Simulation summary

Crystal  Space group  Case  experiment  Theory  Computed band gap [eV]
B3C6N2P  P1, #1  -  -  HSE03  2.56
AlGaInP3(11-20) slab  P3m1, #156  film thickness 5.9 Å  -  HSE06@PBE  1.20
2H-tungsten disulphide  P63/mmc, #194  -  band gap = 1.35 eV (layer-type)  HSE06@PBE  1.50
Mg5Ge  R32  (10-10) surface, 6.3 Å film  -  PBE  0.00